{"compound": "Cs3AcI6", "space_group": "R-3c", "method": "DFT (PBE)", "net magnetic moment μ [μB/atom]": 0.00}
{"compound": "cubic CsOsF6 (cesium hexafluoroosmate(V))", "space_group": "F-43m, no. 216", "method": "HSE06 hybrid DFT", "calculated E_g (direct) [eV]": 6.14}
{"compound": "cubic intermetallic Sc4Rh7Al6", "space_group": "Im-3m, no. 229", "method": "r2SCAN meta-GGA", "net magnetic moment μ [μB/atom]": 0.00}
{"compound": "tetragonal intermetallic CaLaBi", "space_group": "I4/mmm, no. 139", "method": "r2SCAN meta-GGA", "crystal density [g/cm3]": 6.37, "energy relative to competing phases [meV atom⁻¹]": 12, "E_coh [eV per atom]": 3.68, "density of states at the Fermi level [per eV per atom]": 0.55}
{"compound": "tetragonal cesium cadmium arsenide (CsCd4As3)", "space_group": "P4/mmm, no. 123", "method": "r2SCAN meta-GGA", "calculated E_g (direct) [eV]": 0.65}
{"compound": "La2SnGe2", "space_group": "P4/mbm", "method": "r2SCAN meta-GGA", "atomic volume [Å³/atom]": 26.6}
{"compound": "manganese metasilicate clinopyroxene", "method": "r2SCAN+U+rVV10", "crystal density [g/cm3]": 3.85, "energy relative to competing phases [meV atom⁻¹]": -5, "expt.": "density = 3.819 g/cm³ (primitive clinopyroxene)"}
{"compound": "monoclinic CmAu2Ge2", "space_group": "P2_1/m, no. 11", "method": "the Hubbard-I limit (on PBEsol, with multiplets scaled as the lanthanides' are)", "f-ion valence in the Hubbard-I approximation": 3, "energy to transfer an electron from the valence band to the f shell (Hubbard-I) [eV]": 3.2}
{"compound": "monoclinic radium bismuth tantalum oxide (Ra2BiTaO6)", "space_group": "Cm, no. 8", "method": "HSE06 hybrid DFT", "net magnetic moment μ [μB/atom]": 0.00}
{"compound": "trigonal potassium silver platinum fluoride (KAgPtF6)", "space_group": "P312, no. 149", "method": "r2SCAN meta-GGA", "atomic volume [Å³/atom]": 17.6}
{"compound": "orthorhombic cesium potassium hydride (CsK2H3)", "space_group": "Immm, no. 71", "method": "r2SCAN+rVV10", "crystal density [g/cm3]": 2.27, "energy relative to competing phases [meV atom⁻¹]": 35, "E_coh [eV per atom]": 1.87}
{"compound": "monoclinic Ag2K2GeSe4", "space_group": "P2/c, no. 13", "method": "HSE06 hybrid DFT", "calculated E_g (direct) [eV]": 2.04}
{"compound": "hexagonal scandium vanadium manganese germanide (ScV2Mn6Ge4)", "space_group": "P6/mmm, no. 191", "method": "r2SCAN meta-GGA", "crystal density [g/cm3]": 6.89, "energy relative to competing phases [meV atom⁻¹]": 172, "E_coh [eV per atom]": 3.89, "density of states at the Fermi level [per eV per atom]": 0.31}
{"compound": "hexagonal niobium thallium selenide (NbTl7Se2)", "space_group": "P-6m2, no. 187", "method": "r2SCAN meta-GGA", "atomic volume [Å³/atom]": 27.9}
{"compound": "TlInSeS", "space_group": "P63mc", "method": "r2SCAN+rVV10", "net magnetic moment μ [μB/atom]": 0.00}
{"compound": "hexagonal cesium bismuth copper chloride (Cs2BiCuCl6)", "space_group": "P6_3mc, no. 186", "method": "HSE06 hybrid DFT", "calculated E_g (direct) [eV]": 3.42}